First-principles data

r2SCAN run on Hf0.5Zr0.5O2 (polar orthorhombic Pca2₁) doped with Lu on 6.25% of the cation sublattice and charge-balanced by vacancies on 1.56% of O sites, film constrained in plane to the (001) net of the polar phase, biaxially strained by 0%, own lowest-energy orientation, alloy modeled by one Hf15Zr15Lu2O63 SQS (remark: not checked against measurements) finished: shortest edge of the pseudocubic cell = 5.062 Å, middle edge of the pseudocubic cell = 5.101 Å, longest edge of the pseudocubic cell = 5.272 Å
r2SCAN run on VN (P-6m2, no. 187), vacancy-mediated gold diffusion, on the N sublattice, in a pair with one N vacancy finished: Bader charge of Au (at the transition state) = -0.53 e, magnetic moment of Au (at the transition state) = 0.01 μB, relaxation volume (at the transition state) = 19.9 Å³, shortest Au-N distance (at the transition state) = 2.20 Å, shortest Au-V distance (at the transition state) = 2.20 Å
r2SCAN on HSE06 geometries run on hexagonal La2O3 (P-3m1), F on O's site next to Hf on La's site, charge -1, spin 1/2, on the O site with 6 La at a mean 2.73 Å, about C1 symmetry, nucleus: Hf with 5 O at 2.04 to 2.13 Å, part of the defect, 4.2 Å from the atom with the most spin (remark: the cell is far too small for this state; the isotropic part lacks core polarization) finished: isotropic ¹⁷⁷Hf hyperfine coupling a = 0.70 MHz, axial ¹⁷⁷Hf hyperfine coupling b (A∥ = a + 2b) = 1.27 MHz
rev-vdW-DF2 run on bare Cu(110), ordered monolayer of the thiol C6H6S (R-SH → RS* + ½ H2, R = phenyl), 4.46 molecules per nm², 2 per cell (remark: this kind of calculation missed its lab check; without the metal adatoms that real thiolates bind; such changes were mostly too negative; a thicker slab binds a little more weakly) finished: change in work function on coating = -0.69 eV
HSE06 on r2SCAN geometries run on gallium zinc oxide (amorphous, 1 Ga per 2 Zn), O atom (bonded to 4 Zn; 3.01 Å from the defect) at an O vacancy with one H 3.9 Å away (charge -1; as H on metal; the missing O was bonded to 4 Zn; the metals nearest to the vacant site are Zn at 1.6 Å, Zn at 1.8 Å, Zn at 1.9 Å, Zn at 2.1 Å and Zn at 2.9 Å) (remark: such values missed their lab check; a learned potential made the glass; it may ionize in a larger cell; metals trap two of the electrons, and in HSE06 such forms are almost never as stable as charge +1) finished: quadrupole coupling C_Q of ¹⁷O = -2.57 MHz
HISS run on wurtzite AlN (P6_3mc, no. 186), (V_Al–Zn_Al) defect complex, net magnetization 2 μB (q = -2), 1 μB (q = -3), metastable geometry for q = -3 (remark: the pair isn't bound at some charges; from an extrapolated curve; such barriers missed their lab check, and real ones can be far lower) finished: classical capture barrier from the configuration-coordinate curves (electron capture at charge -2) = 1.39 eV, classical capture barrier from the configuration-coordinate curves (hole capture at charge -3) = 2.33 eV
r2SCAN run on amorphous multicomponent oxide with In, Ga and Zn cations in a mole ratio of 5:1:3, Zn atom (bonded to 4 O; 3.86 Å from the defect) at interstitial H (charge +1; as a hydroxyl; nearest metals Zn at 2.4 Å, Ga at 2.4 Å, In at 2.4 Å, In at 2.5 Å and Zn at 2.6 Å) (remark: such values missed their lab check; a learned potential made the glass; the sign means little, as η is near 1) finished: quadrupole coupling C_Q of ⁶⁷Zn = -21.3 MHz, field-gradient asymmetry η = 0.92
r2SCAN+rVV10 run on (10-10) surface of GaN, capped with one NH2 per top-layer Ga and one H per top-layer N, after uptake of 4.1 HCl per nm², lateral cell area of 0.99 nm² finished: number of broken back bonds in the cell = 0
DD-r2SCAN run on diamond-cubic Ge (Fd-3m), vacancy of Ge next to interstitial O, net spin 0 μB at charge 0 and 1 μB at charge -1 (remark: such barriers missed their lab check, and real ones can be far lower) finished: Marcus capture barrier (electron capture at charge 0) = 0.39 eV, Marcus capture barrier (hole capture at charge -1) = 0.07 eV
HSE06 run on beta-SiC, (B_C–Al_Si) defect complex, 3C polytype, charge -1, spin 1/2, about C3v symmetry, nucleus: Si with 3 C at 1.89 to 1.91 Å and 1 B at 1.91 Å, 1.91 Å from the atom with the most spin, mean of 3 alike finished: net spin on the atom (in its Voronoi cell) = 0.016 electrons, net s spin on the atom (in its PAW sphere) = -0.002 electrons, net p spin on the atom (in its PAW sphere) = -0.002 electrons, net d spin on the atom (in its PAW sphere) = 0.010 electrons
PBEsol on HSE06 geometries run on GeO2 layer on the (111) surface of germanium, Ge dangling bond (backed by three Ge) (charge -1; 0.5 Å into the Ge from the interface; nearest its centre are Ge at 0.0 Å, Ge at 2.5 Å and Ge at 2.5 Å) in a stack (remark: atoms' shifts narrowly missed their lab check; one small model of the interface) finished: initial-state Ge 2p binding-energy shift caused by the defect (one atom 0.0 Å from the defect's centre) = -0.76 eV, initial-state Ge 2p binding-energy shift caused by the defect (mean over 3 atoms 2.5 Å from the defect's centre) = -0.42 eV, initial-state O 1s binding-energy shift caused by the defect (one atom 3.1 Å from the defect's centre) = -0.19 eV, initial-state O 1s binding-energy shift caused by the defect (one atom 3.4 Å from the defect's centre) = -0.24 eV, initial-state O 1s binding-energy shift caused by the defect (mean over 2 atoms 3.7 Å from the defect's centre) = -0.20 eV, initial-state Ge 2p binding-energy shift caused by the defect (one atom 3.7 Å from the defect's centre) = -0.20 eV
rev-vdW-DF2 run on Mo(CH3NCH2)(N(CH3)2) adsorbed on Mo/Si-terminated tetragonal MoSi2(110) (remark: this method missed its lab check) finished: formation energy (against Mo(s), CH4(g), NH3(g) and H2(g)) = 2.70 eV
DD-PBE0 on HSE06 geometries run on tetragonal rutile SnO2, Co_Sn, charge 0, spin 1/2, about D2h symmetry, nucleus: Sn with 6 O at 2.06 to 2.07 Å, 5.85 Å from the atom with the most spin, mean of 4 alike finished: net spin on the atom (in its Voronoi cell) = 0.000 electrons
rev-vdW-DF2 run on bilayer of MoSiGeN4 (N-Ge-N-Mo-N-Si-N from the bottom) on MoSiGeN4 (N-Si-N-Mo-N-Ge-N from the bottom) midway between AbBcBbA BaAcAaB and AbBcBbA CbBaBbC stacking, site letters run upward through the stack, cations lowercase and anions uppercase (remark: not checked against measurements) finished: energy relative to AbBcBbA BaAcAaB stacking = 27.12 meV per unit cell, interlayer spacing between the facing atomic planes = 2.989 Å
r2SCAN run on monoclinic HfO2, (V_O–Al_Hf) defect complex, oxygen site having 4 hafnium neighbours, mean distance 2.20 Å, excess of spin-up over spin-down worth 1 μB at charge 0 and 0 μB at charge -1, charge 0 relaxed to a metastable form (remark: the host also self-traps holes; such values missed their lab check) finished: emission width at 0 K (hole capture at charge -1) = 0.48 eV
r2SCAN+rVV10//rev-vdW-DF2 run on reaction WOF4(g) + 2 NH3(g) → W(s) + N2(g) + H2O(g) + 4 HF(g) (remark: this method missed its lab check, putting depositions too far uphill) finished: electronic reaction energy = 4.07 eV, reaction free energy with each gas at 1 bar (200 °C) = 1.95 eV, reaction free energy with each gas at 1 bar (300 °C) = 1.55 eV, reaction free energy with each gas at 1 bar (400 °C) = 1.14 eV
HSE06 run on c-Si, (Se_Si–S_Si) defect complex, charge +1, spin 1/2, about C3v symmetry, nucleus: S with 3 Si at 2.29 Å, part of the defect, 2.29 Å from the atom with the most spin (remark: probably depends on the cell's size; sensitive to the k-mesh; the isotropic part lacks core polarization) finished: isotropic ³³S hyperfine coupling a = 117 MHz, axial ³³S hyperfine coupling b (A∥ = a + 2b) = 0.98 MHz
r2SCAN+rVV10 run on Zr_1 on Mg(0001) (remark: this method missed its lab check on barriers) finished: hopping diffusion barrier in the easiest direction = 0.088 eV
r2SCAN run on amorphous multicomponent oxide with In, Ga and Zn cations in a mole ratio of 3:2:1, O atom (bonded to 1 In and 2 Ga; 2.99 Å from the defect) at interstitial H (charge -1; as a hydroxyl; nearest metals Ga at 2.5 Å, In at 2.7 Å, In at 2.9 Å, In at 2.9 Å and In at 3.0 Å) (remark: such values missed their lab check; a learned potential made the glass; it may ionize in a larger cell; metals trap two of the electrons, and in HSE06 such forms are almost never as stable as charge +1; includes a lasting rearrangement of the glass) finished: quadrupole coupling C_Q of ¹⁷O = 4.01 MHz, field-gradient asymmetry η = 0.15
PBE0-D3(BJ)/SMD//B3LYP-D4 run on SiF3-CH2F cluster (modelling a low-k film, as deposited or after a plasma) undergoing Si-C bond cleavage by HF2⁻ in water, 3 extra explicit H2O, [etchant] = 1 M, associative pathway (remark: this method missed its lab check) finished: Gibbs energy of the first intermediate relative to the separated reactants (adduct, 25 °C) = -22.8 kJ/mol, Gibbs energy of the second transition state relative to the separated reactants (Si-F forms and H transfer, 25 °C) = 9.4 kJ/mol, Gibbs energy of the second intermediate relative to the separated reactants (adduct, 25 °C) = -2.7 kJ/mol, Gibbs energy of the third transition state relative to the separated reactants (Si-C breaks and 2 H transfers, 25 °C) = 78.4 kJ/mol, Gibbs energy of the product complex relative to the separated reactants (25 °C) = -138.6 kJ/mol
RPBE run on bulk diffusion of Pd in fcc Rh (remark: the same calculation in r2SCAN missed its lab check) finished: activation energy including any defect formation = 3.31 eV
harmonic transition-state theory on RPBE//rev-vdW-DF2 run on SiH3Cl* → SiH2Cl* + H* on Ni-precovered Ni/Si-terminated NiSi(111) (7.8 Ni/nm²), simulation cell of 1.16 nm² in the surface plane (remark: an adsorbed state may be short-lived; the saddle is mainly another motion than the bond's breaking) finished: log10 of the backward rate constant in s⁻¹ (300 °C, per site at unit coverages) = 4.7
rev-vdW-DF2 run on N2H4* dissociation to 2 NH2* on the Mo(110) surface covered with 2.9 (CH3)3CN per nm², simulation cell of 1.75 nm² in the surface plane (remark: this method missed its lab check on clean surfaces' barriers; the clean surface's cell may differ in width) finished: energy of the transition state less that on the clean surface, both relative to the gas = 0.64 eV
r2SCAN with semicore states run on indium zinc oxide (amorphous, 5 In per 1 Zn), In atom (bonded to 6 O at 2.06 to 2.63 Å), undefected host, quenched structure no. 3 (remark: such values missed their lab check, which had only other elements; a learned potential made the glass) finished: quadrupole coupling C_Q of ¹¹⁵In = 258 MHz